DFT results

CC(O)CHC(C)O on the Al/Cu-terminated η2-CuAl(001) surface, with a the longest and b the shortest cell axis by rev-vdW-DF2 => shortest bond from adsorbate C to surface Cu 1.91 Å, shortest bond from adsorbate C to surface Al 1.95 Å, shortest bond from adsorbate O to surface Al 1.81 Å, longest C-C bond length within the adsorbate 1.50 Å, longest C-O bond length within the adsorbate 1.34 Å, C-H bond length within the adsorbate 1.10 Å